At the rVV10 level, a slab cut parallel to the (10-10) plane of AlSiO3 (ca. 8 Å thick, in the ordered crystal's own setting) shows a calculated E_gap of 3.54 eV.